First-principles data

Crystal, Case, Functional, Remark, Result
Al2SiO5 (amorphous), "reaction Al-O + H2O → Al-OH + H-O of one molecule with one Al-O bond, one bond chosen as representative, 1.8 Å long, coordination 4 O at the attacked Al and 3 Al at the leaving O, angles to the bond at that O 123° and 127°", PBE0-D3(BJ) on r²SCAN+rVV10 geometries, a learned potential made the glass; the attacked bond doesn't fully break, calculated gamma-point energy gap of the simulation cell at the TS geometry 6.50 eV; calculated Γ-point band gap of the product supercell 6.47 eV
amorphous HfO2, "reaction Hf-O + NH3 → Hf-NH2 + H-O of one molecule with one Hf-O bond, at one 3.55 Å bond picked for a low transition state, with the attacked Hf bonded to 6 O, and the leaving O to 3 Hf at angles of 85°, 95° and 126° to the bond", PBE0-D3(BJ) on r²SCAN+rVV10 geometries, a learned potential made the glass, "calculated Γ-point band gap of the cell before the molecule is introduced 6.45 eV; calculated cell bandgap at the Γ point with the molecule adjacent, prior to reaction 6.45 eV"
Si4O5N2 (amorphous), "reaction Si-N + HF → Si-F + H-N of one molecule with one Si-N bond, a single 1.73 Å bond taken as typical, Si under attack has 2 Si–O and 2 Si–N bonds, leaving N bridges 3 Si with angles of 131° and 131° to the attacked bond", r²SCAN+rVV10, a learned potential made the glass; the attacked bond doesn't fully break, calculated Γ-point band gap of the product supercell 4.08 eV
hydrogenated amorphous silicon carbonitride (SiCN:H) with 39% H (modelled as Si36N22C28H54), "reaction Si-CH3 + CH3OH → Si-OCH3 + CH4 of one molecule with one Si-CH3 bond, at one 1.86 Å bond picked for a low product, with the attacked Si bonded to 1 H, 2 N and 1 C, and the leaving C to 3 H and 1 Si at angles of 105°, 107° and 120° to the bond", PBE0-D3(BJ) on r²SCAN+rVV10 geometries, the glass is a bond-switching model, "calculated Γ-point band gap of the cell before the molecule is introduced 5.67 eV; calculated cell bandgap at the Γ point with the molecule adjacent, prior to reaction 5.65 eV; calculated gamma-point energy gap of the simulation cell at the TS geometry 5.66 eV; calculated Γ-point band gap of the product supercell 5.68 eV"
OSG (SiCOH) with two methyl groups per three Si atoms (modeled as Si27C18O45H54), "reaction Si-O + HF → Si-F + H-O of one molecule with one Si-O bond, single typical site: bond length 1.63 Å, Si under attack with 3 O and 1 C neighbors, departing O with 2 Si neighbors and a bond angle of 148°", PBE0-D3(BJ) on r²SCAN+rVV10 geometries, the glass is a bond-switching model; the highest of 2 saddles, calculated gamma-point energy gap of the simulation cell at the TS geometry 7.86 eV
Si2N2O (amorphous), "reaction Si-O + NH3 → Si-NH2 + H-O of one molecule with one Si-O bond, one 1.67 Å bond chosen for a low-energy final state, first coordination shell 2 O + 2 N around the attacked Si and 2 Si around the leaving O, whose bond angle is 89°", PBE0-D3(BJ) on r²SCAN+rVV10 geometries, a learned potential made the glass, "calculated Γ-point band gap of the cell before the molecule is introduced 4.96 eV; calculated cell bandgap at the Γ point with the molecule adjacent, prior to reaction 5.04 eV; calculated Γ-point band gap of the product supercell 4.99 eV"
ZrSiO4 (amorphous), "reaction Zr-O + H2O → Zr-OH + H-O of one molecule with one Zr-O bond, one scissile bond of 2.02 Å chosen for a low-energy product, 6 O around the attacked Zr, 3 Zr around the leaving O at 92° and 159° to the scissile bond", PBE0-D3(BJ) on r²SCAN+rVV10 geometries, a learned potential made the glass; the attacked bond doesn't fully break, calculated Γ-point band gap of the product supercell 6.07 eV
amorphous SiOₓ with x = 1.75 (modelled as Si40O70), "reaction Si-O + NH3 → Si-NH2 + H-O of one molecule with one Si-O bond, at one 1.61 Å bond picked as typical, with the attacked Si bonded to 4 O, and the leaving O to 2 Si at an angle of 142° to the bond", PBE0-D3(BJ) on r²SCAN+rVV10 geometries, the glass is a bond-switching model, "calculated Γ-point band gap of the cell before the molecule is introduced 6.75 eV; calculated cell bandgap at the Γ point with the molecule adjacent, prior to reaction 6.71 eV; calculated gamma-point energy gap of the simulation cell at the TS geometry 6.68 eV; calculated Γ-point band gap of the product supercell 6.75 eV"
carbon-doped oxide (SiCOH) with one CH3 per Si (amorphous Si22C22O33H66 model), "reaction Si-O + HF → Si-F + H-O of one molecule with one Si-O bond, single typical site: bond length 1.63 Å, Si under attack with 3 O and 1 C neighbors, departing O with 2 Si neighbors and a bond angle of 133°", PBE0-D3(BJ) on r²SCAN+rVV10 geometries, the glass is a bond-switching model, "calculated Γ-point band gap of the cell before the molecule is introduced 7.60 eV; calculated cell bandgap at the Γ point with the molecule adjacent, prior to reaction 7.67 eV; calculated gamma-point energy gap of the simulation cell at the TS geometry 7.65 eV; calculated Γ-point band gap of the product supercell 7.59 eV"
amorphous SiBCN containing 8 atomic percent hydrogen (modeled as Si28B24N54C8H10), "reaction B-N + HF → B-F + H-N of one molecule with one B-N bond, for cleavage of one typical B–N bond of length 1.46 Å, B center bound to 3 N, departing N bound to 1 B and 2 Si, angles at N of 81° and 83° to the bond", r²SCAN+rVV10, the glass is a bond-switching model; this glass's gap and easiest reactions may be those of defects, "calculated Γ-point band gap of the cell before the molecule is introduced 2.67 eV; calculated cell bandgap at the Γ point with the molecule adjacent, prior to reaction 2.67 eV; calculated Γ-point band gap of the product supercell 2.92 eV"
amorphous organosilicate dielectric (SiCOH) with a CH2 bridge fraction of 0.25 (model composition Si32C16O48H32), "reaction Si-O + HCl → Si-Cl + H-O of one molecule with one Si-O bond, single typical site: bond length 1.62 Å, Si under attack with 3 O and 1 C neighbors, departing O with 2 Si neighbors and a bond angle of 142°", PBE0-D3(BJ) on r²SCAN+rVV10 geometries, the glass is a bond-switching model, "calculated Γ-point band gap of the cell before the molecule is introduced 7.01 eV; calculated cell bandgap at the Γ point with the molecule adjacent, prior to reaction 7.01 eV"
Hf2Si2O5N2 (amorphous), "reaction Hf-O + HF → Hf-F + H-O of one molecule with one Hf-O bond, single site selected for low E_TS, d(Hf–O) = 2.04 Å, attacked Hf bonded to 2 N + 3 O, leaving O to 3 Hf, ∠Hf–O–Hf = 100° and 143° from this bond", PBE0-D3(BJ) on r²SCAN+rVV10 geometries, a learned potential made the glass, "calculated Γ-point band gap of the cell before the molecule is introduced 4.85 eV; calculated cell bandgap at the Γ point with the molecule adjacent, prior to reaction 4.83 eV"
InGaZnO4 (amorphous), "reaction Ga-O + H2 → Ga-H + H-O of one molecule with one Ga-O bond, attack on Ga with 5 O ligands, at one bond of length 1.89 Å selected for a low TS, leaving O attached to 2 Ga and 1 Zn at 96° and 149° relative to the bond", PBE0-D3(BJ) on r²SCAN+rVV10 geometries, a learned potential made the glass; reducing the cations instead may be far more favourable; the attacked bond doesn't fully break, calculated gamma-point energy gap of the simulation cell at the TS geometry 3.46 eV; calculated Γ-point band gap of the product supercell 3.36 eV
P2O5-SiO2 glass with an atomic ratio Si:P of 8:1 (model composition Si32P4O74), "reaction Si-O + NH3 → Si-NH2 + H-O of one molecule with one Si-O bond, attack on Si bonded to 4 O, cleaving one typical 1.61 Å bond to O that bridges 2 Si at 156°", PBE0-D3(BJ) on r²SCAN+rVV10 geometries, the glass is a bond-switching model; the attacked bond doesn't fully break, calculated Γ-point band gap of the product supercell 7.86 eV
"amorphous Si30B8O72 (borosilicate glass, 4 B : 15 Si)", "reaction B-O + H2O → B-OH + H-O of one molecule with one B-O bond, for one 1.37 Å bond taken as typical, with O (linking 1 B and 1 Si at 130°) displaced from the attacked B (3-fold coordinated by O)", r²SCAN+rVV10, the glass is a bond-switching model, "calculated Γ-point band gap of the cell before the molecule is introduced 6.21 eV; calculated cell bandgap at the Γ point with the molecule adjacent, prior to reaction 5.95 eV; calculated gamma-point energy gap of the simulation cell at the TS geometry 6.24 eV; calculated Γ-point band gap of the product supercell 6.11 eV"
fluorinated silicate glass (SiOF) containing 7 at.% F (Si36F8O68 cell), "reaction Si-O + H2O → Si-OH + H-O of one molecule with one Si-O bond, one 1.62 Å Si-O bond singled out for a low TS, attacked Si center bearing 1 F and 3 O, outgoing O attached to 2 Si with its other bond 135° from the one that breaks", r²SCAN+rVV10, the glass is a bond-switching model, "calculated Γ-point band gap of the cell before the molecule is introduced 6.39 eV; calculated cell bandgap at the Γ point with the molecule adjacent, prior to reaction 5.43 eV; calculated gamma-point energy gap of the simulation cell at the TS geometry 6.32 eV; calculated Γ-point band gap of the product supercell 6.36 eV"
borophosphosilicate glass with three B and two P to 14 Si (modelled as Si28B6P4O75), "reaction P-O + H2 → P-H + H-O of one molecule with one P-O bond, at one 1.56 Å bond picked for a low transition state, with the attacked P bonded to 4 O, and the leaving O to 1 P and 1 Si at an angle of 152° to the bond", r²SCAN+rVV10, the glass is a bond-switching model, "calculated Γ-point band gap of the cell before the molecule is introduced 5.61 eV; calculated cell bandgap at the Γ point with the molecule adjacent, prior to reaction 5.62 eV; calculated Γ-point band gap of the product supercell 5.60 eV"
amorphous hydrogenated silicon nitride (SiN:H) with 20 atomic percent hydrogen (simulation cell Si44N62H26), "reaction Si-N + H2 → Si-H + H-N of one molecule with one Si-N bond, one bond chosen for a low-lying TS, d(Si–N) = 1.75 Å, ∠Si–N–Si = 116° and 133° from this bond, 4 N on the attacked Si, 3 Si on the leaving N", PBE0-D3(BJ) on r²SCAN+rVV10 geometries, the glass is a bond-switching model; the attacked bond doesn't fully break, calculated gamma-point energy gap of the simulation cell at the TS geometry 5.90 eV; calculated Γ-point band gap of the product supercell 5.92 eV
amorphous Ta2O5, "reaction Ta-O + HF → Ta-F + H-O of one molecule with one Ta-O bond, at one 2.06 Å bond picked for a low transition state, with the attacked Ta bonded to 5 O, and the leaving O to 2 Ta at an angle of 139° to the bond", PBE0-D3(BJ) on r²SCAN+rVV10 geometries, a learned potential made the glass; the attacked bond doesn't fully break, calculated gamma-point energy gap of the simulation cell at the TS geometry 5.52 eV; calculated Γ-point band gap of the product supercell 5.50 eV
amorphous Zr2Al2O7, "reaction Zr-O + HF → Zr-F + H-O of one molecule with one Zr-O bond, at one 2.03 Å bond picked for a low transition state, with the attacked Zr bonded to 7 O, and the leaving O to 1 Al and 2 Zr at angles of 104° and 129° to the bond", PBE0-D3(BJ) on r²SCAN+rVV10 geometries, a learned potential made the glass; the molecule falls apart with no barrier; the attacked bond doesn't fully break, calculated Γ-point band gap of the product supercell 5.76 eV
Si3N4 (amorphous), "reaction Si-N + HCl → Si-Cl + H-N of one molecule with one Si-N bond, one scissile bond of 1.66 Å chosen for a low-energy product, 4 N around the attacked Si, 3 Si around the leaving N at 113° and 121° to the scissile bond", PBE0-D3(BJ) on r²SCAN+rVV10 geometries, a learned potential made the glass; the molecule splits at another bond first; the attacked bond doesn't fully break, calculated Γ-point band gap of the product supercell 5.30 eV
Ga2O3 (amorphous), "reaction Ga-O + H2O → Ga-OH + H-O of one molecule with one Ga-O bond, one bond chosen as representative, 1.84 Å long, coordination 4 O at the attacked Ga and 3 Ga at the leaving O, angles to the bond at that O 114° and 114°", PBE0-D3(BJ) on r²SCAN+rVV10 geometries, a learned potential made the glass, "calculated Γ-point band gap of the cell before the molecule is introduced 4.52 eV; calculated cell bandgap at the Γ point with the molecule adjacent, prior to reaction 4.51 eV"
amorphous AlN, "reaction Al-N + HCl → Al-Cl + H-N of one molecule with one Al-N bond, at one 1.89 Å bond picked as typical, with the attacked Al bonded to 4 N, and the leaving N to 4 Al at angles of 100°, 121° and 122° to the bond", r²SCAN+rVV10, a learned potential made the glass; the molecule falls apart with no barrier; the attacked bond doesn't fully break, calculated Γ-point band gap of the product supercell 2.53 eV
OSG (SiCOH) with one methyl group per three Si atoms (modeled as Si30C10O55H30), "reaction Si-O + HCl → Si-Cl + H-O of one molecule with one Si-O bond, attack on the Si of an SiO4 unit at one 1.62 Å bond chosen for a low saddle point, leaving O shared by 2 Si with a bridging angle of 122°", r²SCAN+rVV10, the glass is a bond-switching model, "calculated Γ-point band gap of the cell before the molecule is introduced 6.27 eV; calculated cell bandgap at the Γ point with the molecule adjacent, prior to reaction 6.24 eV; calculated gamma-point energy gap of the simulation cell at the TS geometry 5.60 eV; calculated Γ-point band gap of the product supercell 6.21 eV"